Formula  Case  Functional  Remark  Result
fluorinated β-Ga2O3(010), with 11.6 F per nm²  ligand transfer F* + TiBr4 → Br* + TiFBr3, which hands Br to a top Ga atom (originally bonded to 3 F and 2 O), 1.37 nm² cell  r2SCAN+rVV10  this method missed its lab check on barriers; a higher saddle may lie on the way; the surface is metastable, as it has a lower form  activation barrier (from the adsorbed state) 0.55 eV; transition-state energy (relative to the separated reactants) -1.02 eV; reverse barrier (from the adsorbed products) 0.38 eV
glassy HfSiO₄  reaction Hf-O + CH3OH → Hf-OCH3 + H-O of one molecule with one Hf-O bond, for the bond with the lowest-lying transition state identified  r2SCAN on r2SCAN+rVV10 geometries  barely checked against measurements; a learned potential made the glass; probably about 0.2 eV too low, to judge by coupled cluster on molecules; the search is unsure in glasses with a metal; includes the molecule's move from another atom, where it may react more easily  activation barrier (from the molecule's lowest state beside the bond) 0.36 eV
α-SiO₂ (cristobalite) (101) with 4.9 surface Si-CH₃ moieties per nm²  etch step (*O)3Si(CH3) + HF(g) + NH3(g) → (*O)3SiF + CH4(g) + NH3(g) (HF replacing CH3, with NH3 as the proton's relay), simulation cell of 1.63 nm²  HSE06-D3(BJ)//r2SCAN+rVV10 with a ωB97M-V cluster correction  r2SCAN+rVV10 missed its lab check on barriers  activation barrier (from the adsorbed state) 1.67 eV; transition-state energy (relative to the separated reactants) 0.80 eV; reverse barrier (from the adsorbed products) 2.76 eV
uncovered monoclinic ZrO₂ (-111)  ligand transfer O* + COF2 → O-COF* + F*, which hands F to a top Zr atom (originally bonded to 6 O), surface area of 1.33 nm² per cell  HSE06-D3(BJ)//r2SCAN+rVV10  not checked against measurements; a higher saddle may lie on the way; a lower path may exist; the ligand ends on another atom; the saddle covers only a later part of the step  activation barrier (from the adsorbed state) 0.26 eV; transition-state energy (relative to the separated reactants) -1.59 eV
otherwise hydrogen-covered (110) surface of silicon  reaction CH3* + H* → CH4(g) (recombinative desorption) at two top atoms that face each other across a trough (Si-CH3 and Ge-H), in-plane supercell area of 1.25 nm²  HSE06-D3(BJ)//r2SCAN+rVV10 with a CCSD(T) cluster correction  r2SCAN+rVV10 missed its lab check on barriers  activation barrier (from the start of the path) 2.98 eV
H-passivated GaN(0001), except at the reaction site  reaction H2O(g) + Cl* → OH* + HCl(g) (exchange with a surface group; the molecule's H atom bonds to the surface group's Cl atom, and the rest of the molecule stays on the surface) at a surface Ga atom, fractional H surface coverage 0.75, Ga-H at a neighbouring site, slab supercell with 1.05 nm² surface area per side  HSE06-D3(BJ)//r2SCAN+rVV10  not checked against measurements; no saddle was found  activation barrier (from the adsorbed state) 2.52 eV
otherwise clean InP(110)  reaction AsH2C(CH3)3(g) + CH3* → AsHC(CH3)3* + CH4(g) (exchange with a surface group; the molecule's H atom bonds to the surface group's C atom, and the rest of the molecule stays on the surface) at a surface In atom, a neighbouring P bears H, 1.47 nm² cell  ωB97M-V//r2SCAN+rVV10  not checked against measurements  activation barrier (from the adsorbed state) 1.31 eV; transition-state energy (relative to the separated reactants) 0.16 eV; reverse barrier (from the adsorbed products) 1.57 eV
Si(111), with one Br on each top Si atom  etch step (*Si)3SiBr + NH3(g) → (*Si)3Si(NH2) + HBr(g) (NH3 replacing Br), 1.15 nm² cell  HSE06-D3(BJ)//r2SCAN+rVV10 with a ωB97M-V cluster correction  r2SCAN+rVV10 missed its lab check on barriers  activation barrier (from the adsorbed state) 1.47 eV; transition-state energy (relative to the separated reactants) 1.32 eV; reverse barrier (from the adsorbed products) 1.13 eV; overall barrier (largest rise from any state to a later one, desorption included) 1.47 eV
amorphous Na2Si2O5  reaction Si-O + HF → Si-F + H-O of one molecule with one Si-O bond, at one 1.67 Å bond picked as typical, with the attacked Si bonded to 4 O, and the leaving O to 2 Si at an angle of 128° to the bond  r2SCAN+rVV10  barely checked against measurements; a learned potential made the glass; other bonds change too; probably about 0.2 eV too low, to judge by coupled cluster on molecules; the search is unsure in glasses with a metal; the highest of 2 saddles; includes the molecule's move from another atom, where it may react more easily  activation barrier (from the molecule's lowest state beside the bond) 1.63 eV
GaP (001) 2x2 with H surface termination  reaction Zn(C2H5)2(g) + H* → ZnC2H5* + C2H6(g) (exchange with a surface group; the molecule's C atom bonds to the surface group's H atom, and the rest of the molecule stays on the surface) at a surface P atom, single H on every dimer, 1.18 nm² surface cell  r2SCAN+rVV10  not checked against measurements  activation barrier (from the adsorbed state) 0.85 eV; transition-state energy (relative to the separated reactants) 0.14 eV; reverse barrier (from the adsorbed products) 1.73 eV; overall barrier (largest rise from any state to a later one, desorption included) 0.85 eV
amorphous ZnSnO3  reaction Zn-O + H2 → Zn-H + H-O of one molecule with one Zn-O bond, at the bond with the lowest transition state found  r2SCAN+rVV10  barely checked against measurements; a learned potential made the glass; probably about 0.2 eV too low, to judge by coupled cluster on molecules; the search is unsure in glasses with a metal; reducing the cations instead may be far more favourable; the molecule may have easier ways to react  activation barrier (from the molecule's lowest state beside the bond) 0.34 eV
hydrogen-passivated germanium (001) surface with 2×1 periodicity  reaction SnCl2(g) + H* → SnHCl2* (insertion in a surface bond) at a surface Ge atom, A = 2.56 nm² per surface cell  r2SCAN+rVV10  not checked against measurements; a lower path may exist  activation barrier (from the adsorbed state) 1.45 eV; transition-state energy (relative to the separated reactants) 0.68 eV; reverse barrier 1.37 eV; overall barrier (largest rise from any state to a later one) 1.45 eV
5-coordinated surface site of ScF₃ (100)  ligand transfer F* + HI → I* + HF, which hands I to a top Sc atom (originally bonded to 5 F), surface area of 1.62 nm² per cell  r2SCAN+rVV10  this method missed its lab check on barriers; a barrierless path may exist; a higher saddle may lie on the way; the saddle covers only a later part of the step; the saddle may be that of another motion  activation barrier (from the start of the path) 0.66 eV; transition-state energy (relative to the separated reactants) -0.24 eV
GaF₃(01-12) with a single GaF₃ unit added  ligand transfer F* + SiCl4 → Cl* + SiFCl3, which hands Cl to the added Ga atom (originally bonded to 6 F), surface area of 2.01 nm² per cell  HSE06-D3(BJ)//r2SCAN+rVV10  r2SCAN+rVV10 missed its lab check on barriers; the barrier may be largely the molecule's release from another site  activation barrier (from the adsorbed state) 0.73 eV; transition-state energy (relative to the separated reactants) 0.11 eV; reverse barrier (from the adsorbed products) 0.37 eV
clean AlAs(001) with the β form of the centred (4×4) reconstruction  reaction GaCl3(g) → GaCl2* + Cl* (dissociative adsorption) at the two atoms of one dimer (bare As and bare As), centrally placed dimer of its block, 1.28 nm² slab cell  r2SCAN+rVV10  this method missed its lab check on barriers  activation barrier (from the adsorbed state) 1.63 eV; transition-state energy (relative to the separated reactants) 0.67 eV; reverse barrier 1.35 eV
hydroxylated α-Al₂O₃(0001), with 15.3 bridging OH per nm²  reaction O-H* + AlH3(NMe3) → O-AlH2(NMe3)* + H2 (first ligand exchange), in-plane supercell area of 1.37 nm²  RPBE//r2SCAN+rVV10  r2SCAN+rVV10 missed its lab check on barriers; a higher saddle may lie on the way  activation barrier (from the adsorbed state) 0.72 eV; transition-state energy (relative to the separated reactants) 0.50 eV; reverse barrier (from the adsorbed products) 0.92 eV
BPSG (Si₂₈B₆P₄O₇₅ model, Si:B:P = 14:3:2)  reaction Si-O + HBr → Si-Br + H-O of one molecule with one Si-O bond, for the bond with the lowest-lying transition state identified  r2SCAN+rVV10  barely checked against measurements; the glass is a bond-switching model; probably about 0.2 eV too low, to judge by coupled cluster on molecules; a higher saddle may lie on the way  activation barrier (from the molecule's lowest state beside the bond) 1.05 eV
glassy La₂Si₂O₇  reaction Si-O + HBr → Si-Br + H-O of one molecule with one Si-O bond, for the bond with the lowest-lying transition state identified  rev-vdW-DF2 on r2SCAN+rVV10 geometries  barely checked against measurements; a learned potential made the glass; probably about 0.2 eV too low, to judge by coupled cluster on molecules; the search is unsure in glasses with a metal; the molecule may have easier ways to react; counts from a state in which the molecule or bond has already parted; the molecule is no longer intact at the start  activation barrier (from the molecule's lowest state beside the bond) 0.35 eV
uncovered monoclinic HfO₂ (-111)  ligand transfer O* + SOF2 → O-SOF* + F*, which hands F to a top Hf atom (originally bonded to 6 O), surface area of 1.31 nm² per cell  ωB97M-V//r2SCAN+rVV10  not checked against measurements  activation barrier (from the adsorbed state) 0.06 eV; transition-state energy (relative to the separated reactants) -1.00 eV; reverse barrier 1.76 eV; overall barrier (largest rise from any state to a later one) 0.06 eV
Co(0001) clean surface  reaction Me* + H* → CH4 (ligand's removal by adsorbed hydrogen; following CH4 → Me* + H*), A = 0.84 nm² per surface cell  rev-vdW-DF2//r2SCAN+rVV10  not checked against measurements; a higher saddle may lie on the way  activation barrier 1.08 eV; reverse barrier (from the adsorbed products) 1.01 eV
amorphous SnO2  reaction Sn-O + H2O → Sn-OH + H-O of one molecule with one Sn-O bond, at one 1.93 Å bond picked for a low transition state, with the attacked Sn bonded to 5 O, and the leaving O to 2 Sn at an angle of 128° to the bond  PBE0-D3(BJ) on r2SCAN+rVV10 geometries  barely checked against measurements; a learned potential made the glass; probably about 0.2 eV too low, to judge by coupled cluster on molecules; the search is unsure in glasses with a metal; next to no barrier is left with zero-point energy; the attacked bond doesn't fully break  activation barrier (from the molecule's lowest state beside the bond) 0.03 eV
bare InN(10-10) surface  reaction N2H4(g) → NH2* + NH2* (dissociative adsorption; NH2 goes to the N atom and NH2 to the In atom) at two top atoms that face each other across a trough (bare In and bare N), A = 1.61 nm² per surface cell  rev-vdW-DF2//r2SCAN+rVV10  r2SCAN+rVV10 missed its lab check on barriers; a barrierless path may exist  activation barrier (from the adsorbed state) 1.89 eV; transition-state energy (relative to the separated reactants) 0.15 eV; reverse barrier 1.96 eV
clean (10-10)-oriented GaN with a lone magnesium atom in the closest of the like top-layer sites not bonded to the reaction site  reaction Ga(CH3)3(g) → Ga(CH3)2* + CH3* (dissociative adsorption; Ga(CH3)2 goes to the N atom and CH3 to the Ga atom) at two bonded surface atoms (bare Ga and bare N), A = 1.32 nm² per surface cell  RPBE//r2SCAN+rVV10  r2SCAN+rVV10 missed its lab check on barriers; a lower path may exist  activation barrier (from the adsorbed state) 0.01 eV; transition-state energy (relative to the separated reactants) -0.42 eV; reverse barrier 0.66 eV
a-Si₂N₂O slab carrying 1.7 NH₂, 3.4 OH and 3.4 NH per nm² of surface  etch step (*NH)2(*O)Si(OH) + HF(g) → (*NH)2SiF(OH) + *OH (HF breaking the Si-O back bond, with a neighbouring group of the surface as the proton's relay), Si center, neighbors before reaction O (1.62 Å), O (1.66 Å), N (1.70 Å) and N (1.73 Å), scission of the 1.66 Å bond, 1.18 nm² cell  RPBE//r2SCAN+rVV10  r2SCAN+rVV10 missed its lab check on barriers; a higher saddle may lie on the way; its edge-sharing tetrahedra may be unusually reactive; one patch of a glass that a learned potential made; one site of one small amorphous model; the saddle covers only a later part of the step; the surface is metastable, as it has a lower form  activation barrier (from the adsorbed state) 2.50 eV
amorphous InGaZnO4 with 6.9 OH per nm²  reaction O-H* + GaCl3 → O-GaCl2* + HCl (first ligand exchange), 1.16 nm² cell  HSE06-D3(BJ)//r2SCAN+rVV10  r2SCAN+rVV10 missed its lab check on barriers; one patch of a glass that a learned potential made  activation barrier (from the adsorbed state) 1.18 eV; transition-state energy (relative to the separated reactants) -1.06 eV; reverse barrier (from an intermediate) 0.33 eV; overall barrier (largest rise from any state to a later one, desorption included) 1.32 eV
4H-SiC(0001), with one H on each top Si atom  etch step (*C)3Si• + CHF3(g) → (*C)3SiF + CHF2(g) (the dangling bond taking F from CHF3), 0.98 nm² cell  rev-vdW-DF2//r2SCAN+rVV10  r2SCAN+rVV10 missed its lab check on barriers; on the hexagonally stacked one of this polytype's two terraces; semilocal DFT tends to lower or remove radicals' barriers  activation barrier (from the adsorbed state) 0.78 eV; transition-state energy (relative to the separated reactants) 0.65 eV; reverse barrier (from the adsorbed products) 1.82 eV; overall barrier (largest rise from any state to a later one, desorption included) 0.78 eV
β-Si₃N₄(0001) surface with 6.0 NH₂/nm² and 6.0 NH/nm²  reaction N-Ta(NtBu)(NEt2)2* + NH3 + NH3 → N-Ta(NtBu)(NH2)(NEt2)* + HNEt2 + NH3 (co-reactant's ligand exchange; following N-H* + Ta(NtBu)(NEt2)3 → N-Ta(NtBu)(NEt2)2* + HNEt2; the grafted Ta is bonded to one NH of the surface), in-plane supercell area of 1.50 nm²  HSE06-D3(BJ)//r2SCAN+rVV10  r2SCAN+rVV10 missed its lab check on barriers  activation barrier (from the adsorbed state) 1.29 eV; transition-state energy (relative to the separated reactants) 0.47 eV; reverse barrier (from the adsorbed products) 0.63 eV
(110) face of GaAs with no preadsorbed species  etch step *AsH2 + *AsH → *As + AsH3(g) (AsH3 forming from AsH2 and a neighbouring AsH; once the site has reacted with 3 HF), simulation cell of 1.35 nm²  rev-vdW-DF2//r2SCAN+rVV10  not checked against measurements; a higher saddle may lie on the way; the initial surface may have a lower form; the reference surface relaxed to a lower form; the saddle covers only a later part of the step  activation barrier 1.39 eV
Re(0001) bearing 8.6 terrace F per nm²  etch step *ReF4 + *F → ReF5(g) (the Re is an adatom, and takes F from the terrace), surface area of 1.05 nm² per cell  rev-vdW-DF2//r2SCAN+rVV10  not checked against measurements; the reference surface relaxed to a lower form; the surface rearranged as it relaxed  activation barrier 0.55 eV; reverse barrier (from the adsorbed products) 0.47 eV
fluorinated bixbyite In₂O₃(111) with 3.4 F/nm²  ligand transfer F* + Si(CH3)3(NMe2) → NMe2* + SiF(CH3)3, which hands NMe2 to a top In atom (originally bonded to 3 O and 3 F), surface area of 1.78 nm² per cell  rev-vdW-DF2//r2SCAN+rVV10  r2SCAN+rVV10 missed its lab check on barriers; a higher saddle may lie on the way; the barrier may be largely the molecule's release from another site; the reagent may bind far more strongly at the surface's O  activation barrier (from the adsorbed state) 1.79 eV
glassy TiSi₂O₆  reaction Si-O + H2O → Si-OH + H-O of one molecule with one Si-O bond, one site chosen for a low-lying TS, bond length 1.66 Å, attacked Si neighbors: 4 O, leaving O neighbors: 1 Si + 1 Ti, Si–O–Ti angle: 142°  r2SCAN on r2SCAN+rVV10 geometries  barely checked against measurements; a learned potential made the glass; other bonds change too; probably about 0.2 eV too low, to judge by coupled cluster on molecules; the search is unsure in glasses with a metal  activation barrier (from the molecule's lowest state beside the bond) 0.42 eV
(110)-oriented GaSb with a clean surface  etch step (*Cl)(*SbCl)GaCl2 → the surface without it + GaCl3(g) (GaCl3 leaving; once the site has reacted with 3 Cl2), surface area of 1.58 nm² per cell  rev-vdW-DF2//r2SCAN+rVV10  not checked against measurements; it's only for a move to another site; other bonds change too; the saddle may be that of another motion  activation barrier (from an intermediate) 0.63 eV; reverse barrier (from the adsorbed products) 1.12 eV; overall barrier (largest rise from any state to a later one, desorption included) 1.40 eV